First-principles data

[PET-OMAD-S (machine-learned potential)] gamma-TaNO, -1.6% equibiaxial strain in (001): total energy per atom referenced to zero strain = 10.40 meV atom⁻¹, mean in-plane stress σ∥ (positive = tensile) = -7.904 GPa
[MACE-MPA-0 (machine-learned potential)] monoclinic V3Mn3Sn2 (Pm, #6), uniaxial strain ∥ [010]: -1%: total energy per atom referenced to zero strain = 0.702 meV atom⁻¹, uniaxial normal stress (compression negative) = -1.526 GPa
[GGA-PBEsol] SiGe3 (P3m1), -0.75% biaxial strain in the (0001) plane: total energy per atom referenced to zero strain = 1.515 meV atom⁻¹, mean in-plane stress σ∥ (positive = tensile) = -1.447 GPa
[GGA-PBEsol] tetragonal PbTiO3 (P4mm, #99), under biaxial strain of +3% in the (001) plane, other dimensions fixed: total energy per atom referenced to zero strain = 21.47 meV atom⁻¹, mean in-plane stress σ∥ (positive = tensile) = 8.813 GPa
[GGA-PBEsol] tetragonal EuBi3 (P4/mmm, #123), -1.5% equibiaxial strain in (001) (remark: doubtful: the k-mesh, or the interpolation on it, may be too coarse): total energy per atom referenced to zero strain = 1.650 meV atom⁻¹, mean in-plane stress σ∥ (positive = tensile) = -0.723 GPa
[GGA-PBEsol] triclinic Li4H4SeSO10 (P1, #1), uniaxial strain ∥ [100]: +1%: total energy per atom referenced to zero strain = 0.041 meV atom⁻¹, uniaxial normal stress (compression negative) = 0.438 GPa
[r²SCAN] tetragonal Ni2AsBr (P-4m2, #115), uniaxial strain ∥ [100]: +2.4%: total energy per atom referenced to zero strain = 2.824 meV atom⁻¹, uniaxial normal stress (compression negative) = 2.043 GPa
[Stillinger-Weber (force field)] trigonal Cd2SSe (P3m1, #156), under biaxial strain of +1% in the (0001) plane, other dimensions fixed: total energy per atom referenced to zero strain = 2.281 meV atom⁻¹, mean in-plane stress σ∥ (positive = tensile) = 1.368 GPa
[GGA-PBEsol] Sc2GaN3 (I4/mmm), -3.6% uniaxial strain along [001], other dimensions held: total energy per atom referenced to zero strain = 18.66 meV atom⁻¹, uniaxial normal stress (compression negative) = -16.29 GPa
[Stillinger-Weber (force field)] cubic CdS (F-43m, #216), uniaxial strain ∥ [001]: +3%: total energy per atom referenced to zero strain = 6.083 meV atom⁻¹, uniaxial normal stress (compression negative) = 2.630 GPa
[PET-MAD-S 1.6 (machine-learned potential)] monoclinic InAl3N4 (Cm, #8), uniaxial strain ∥ [010]: -3%: total energy per atom referenced to zero strain = 9.617 meV atom⁻¹, uniaxial normal stress (compression negative) = -9.070 GPa
[PET-OMAD-S (machine-learned potential)] cubic Nb3Rh (Pm-3n, #223), uniaxial strain ∥ [110]: -1.5%: total energy per atom referenced to zero strain = 2.079 meV atom⁻¹, uniaxial normal stress (compression negative) = -2.685 GPa
[PET-OMat-S+D3(BJ) (machine-learned potential)] orthorhombic W3MoS4Se4 (Pmm2, #25), -1% equibiaxial strain in (010): total energy per atom referenced to zero strain = 2.831 meV atom⁻¹, mean in-plane stress σ∥ (positive = tensile) = -2.488 GPa
[MACE-MPA-0 (machine-learned potential)] wurtzite AlSb (P63mc, #186), -2.4% equibiaxial strain in (0001): total energy per atom referenced to zero strain = 11.68 meV atom⁻¹, mean in-plane stress σ∥ (positive = tensile) = -2.673 GPa
[r²SCAN] rhombohedral Zr2WSiO8 (R3m, #160), uniaxial strain ∥ [0001]: +1.5%: total energy per atom referenced to zero strain = 1.183 meV atom⁻¹, uniaxial normal stress (compression negative) = 1.062 GPa
[MACE-MPA-0+D3(BJ) (machine-learned potential)] cubic HfNiGe (F-43m, #216), under biaxial strain of +2% in the (001) plane, other dimensions fixed: total energy per atom referenced to zero strain = 14.24 meV atom⁻¹, mean in-plane stress σ∥ (positive = tensile) = 6.636 GPa